{"formula": "BiCoLa4Sb", "sg": "Cmcm, No. 63", "xc": "r2SCAN+rVV10", "electrons per atom (filled shells, Bi 6s)": 1.6, "band centre from the Fermi level (filled shells, Bi 6s) [eV]": -10.91, "electrons per atom (filled shells, Bi 6p)": 3.7, "band centre from the Fermi level (filled shells, Bi 6p) [eV]": -2.46, "electrons per atom (filled shells, Sb 5s)": 1.5, "band centre from the Fermi level (filled shells, Sb 5s) [eV]": -9.27}
{"formula": "C15H15FN2O2", "sg": "P-1", "xc": "r2SCAN+rVV10", "electrons per atom (filled shells, C 2p)": 2.7, "band centre from the valence band top (filled shells, C 2p) [eV]": -5.26, "electrons per atom (filled shells, H 1s)": 0.6, "band centre from the valence band top (filled shells, H 1s) [eV]": -5.81, "electrons per atom (filled shells, O 2p)": 4.4, "band centre from the valence band top (filled shells, O 2p) [eV]": -4.05}
{"formula": "Pt9Sc5Ge7", "sg": "P-6, No. 174", "xc": "r2SCAN", "electrons per atom (filled shells, Ge 4p)": 3.1, "band centre from the Fermi level (filled shells, Ge 4p) [eV]": -4.19}
{"formula": "Bi2AgPd2", "sg": "Immm, No. 71", "xc": "r2SCAN", "electrons per atom (filled shells, Pd 4d)": 9.4, "band centre from the Fermi level (filled shells, Pd 4d) [eV]": -2.86, "electrons per atom (filled shells, Ag 4d)": 9.8, "band centre from the Fermi level (filled shells, Ag 4d) [eV]": -4.76, "electrons per atom (filled shells, Bi 6s)": 1.9, "band centre from the Fermi level (filled shells, Bi 6s) [eV]": -10.88}
{"formula": "CaMgGa", "sg": "Pnma", "xc": "r2SCAN", "electrons per atom (filled shells, Ga 4s)": 1.6, "band centre from the Fermi level (filled shells, Ga 4s) [eV]": -5.96, "electrons per atom (filled shells, Ga 4p)": 3.6, "band centre from the Fermi level (filled shells, Ga 4p) [eV]": -1.44}
{"formula": "Mg2LaLiGe2", "sg": "P-3m1, No. 164", "xc": "r2SCAN", "electrons per atom (filled shells, La 5d)": 2.1, "band centre from the Fermi level (filled shells, La 5d) [eV]": -2.45, "electrons per atom (filled shells, La 4f)": 0.2, "band centre from the Fermi level (filled shells, La 4f) [eV]": -1.38, "electrons per atom (filled shells, Ge 4s)": 1.5, "band centre from the Fermi level (filled shells, Ge 4s) [eV]": -8.49}
{"formula": "AuAg14Te", "sg": "Amm2, No. 38", "xc": "r2SCAN", "electrons per atom (filled shells, Ag 4d)": 9.9, "band centre from the Fermi level (filled shells, Ag 4d) [eV]": -4.75, "electrons per atom (filled shells, Au 5d)": 9.7, "band centre from the Fermi level (filled shells, Au 5d) [eV]": -4.54, "electrons per atom (filled shells, Te 5s)": 1.9, "band centre from the Fermi level (filled shells, Te 5s) [eV]": -12.14}
{"formula": "CoSbSe3", "sg": "Pnma, No. 62", "xc": "r2SCAN+rVV10", "electrons per atom (filled shells, Co 3d)": 7.7, "band centre from the valence band top (filled shells, Co 3d) [eV]": -1.75, "electrons per atom (filled shells, Sb 5s)": 1.9, "band centre from the valence band top (filled shells, Sb 5s) [eV]": -8.89, "electrons per atom (filled shells, Sb 5p)": 2.6, "electrons per atom (filled shells, Se 4p)": 4.4}
{"formula": "Pd8InSn2", "sg": "C2/m", "xc": "r2SCAN", "electrons per atom (filled shells, Pd 4d)": 9.4, "band centre from the Fermi level (filled shells, Pd 4d) [eV]": -2.82, "electrons per atom (filled shells, In 5s)": 1.1, "band centre from the Fermi level (filled shells, In 5s) [eV]": -6.28, "electrons per atom (filled shells, In 5p)": 2.0, "band centre from the Fermi level (filled shells, In 5p) [eV]": -3.47}
{"formula": "Ni6GaAl2", "sg": "P-3m1", "xc": "r2SCAN", "electrons per atom (filled shells, Al 3p)": 2.5, "band centre from the Fermi level (filled shells, Al 3p) [eV]": -4.32}
{"formula": "Sc5Se7", "sg": "C2/m", "xc": "r2SCAN", "electrons per atom (filled shells, Sc 3d)": 1.7, "electrons per atom (filled shells, Se 4p)": 4.8, "band centre from the Fermi level (filled shells, Se 4p) [eV]": -4.06}
{"formula": "SrCuVO5H", "sg": "P2_12_12_1, No. 19", "xc": "r2SCAN+U", "electrons per atom (filled shells, H 1s)": 0.3, "band centre from the valence band top (filled shells, H 1s) [eV]": -6.24}
{"formula": "Co2Ra3H12", "sg": "P-3m1, No. 164", "xc": "r2SCAN", "electrons per atom (filled shells, Co 3d)": 8.0, "band centre from the valence band top (filled shells, Co 3d) [eV]": -0.65, "electrons per atom (filled shells, H 1s)": 1.4, "band centre from the valence band top (filled shells, H 1s) [eV]": -2.51}
{"formula": "CoAs4F18", "sg": "P2_1/c, No. 14", "xc": "r2SCAN+U+rVV10", "electrons per atom (filled shells, F 2p)": 5.5, "band centre from the valence band top (filled shells, F 2p) [eV]": -3.41}
{"formula": "AgNiSr2P2", "sg": "P-6m2, No. 187", "xc": "r2SCAN", "electrons per atom (filled shells, Ni 3d)": 9.0, "band centre from the Fermi level (filled shells, Ni 3d) [eV]": -1.14, "electrons per atom (filled shells, Ag 4d)": 9.8, "band centre from the Fermi level (filled shells, Ag 4d) [eV]": -5.46, "electrons per atom (filled shells, P 3p)": 4.5, "band centre from the Fermi level (filled shells, P 3p) [eV]": -2.67}
{"formula": "Zr3CSbN", "sg": "P-3m1, No. 164", "xc": "r2SCAN", "electrons per atom (filled shells, Sb 5p)": 3.5, "band centre from the Fermi level (filled shells, Sb 5p) [eV]": -3.68, "electrons per atom (filled shells, N 2p)": 4.1, "band centre from the Fermi level (filled shells, N 2p) [eV]": -5.23}